Calculated properties

PBEsol on r²SCAN geometries run on Si(110), with one H on each top Si atom, one impact of a neutral 25 eV Ar atom, incident along the normal, aimed at a point 0.1 Å from the highest Si atom, on a line that passes 0.91 Å from H 1.2 Å above the top and 0.10 Å from Si at the top, slab at 0 K (remark: not checked against measurements; one trajectory, not a mean) finished: post-impact energy of the relaxed slab and all species leaving it, kinetic energy excluded, with respect to the original slab and the isolated projectile = 3.88 eV